Computed values

HSE06 predicts that B1 LiCl has a calculated smallest direct gap of 7.90 eV. In the lab, it shows a band gap of 9.4 eV (rock salt, mostly low-temperature values).